Simulation summary

compound, system, method, remark, "bulk energy difference ΔE, parent phase minus monoclinic (P21/c) phase [meV per cation]"
Pca2_1 HfO2 (011) slab in vacuum (8 cation layers), "polar c axis, in-plane lattice parameters relaxed, as-cut surface areas, clean surfaces, faces labeled by the as-cut polarization", HSE06 on r2SCAN+rVV10 geometries, not checked against measurements, 72.4
Pca2_1 ZrO2 (111) slab in vacuum (5 cation layers), "c is the polar axis, 3 O exchanged for 2 N, 1× per 46 Å² on each surface", r2SCAN on r2SCAN+rVV10 geometries, not checked against measurements, 50.0